{"formula": "SiH2Cl2 adsorbed on GaN(0001) with 3/4 of the surface Ga atoms capped by H", "case": "molecular adsorption, coverage 0.95 nm⁻²", "xc": "r²SCAN+rVV10", "remark": "the slab has an unscreened polarization field; at best metastable, as a reacted form is lower in r2SCAN+rVV10; a bond of the surface opens", "shortest bond from adsorbate Cl to surface Ga [Å]": 2.63, "largest change in Si-Cl bond length on adsorption [Å]": 0.046, "largest change in Si-H bond length on adsorption [Å]": 0.025}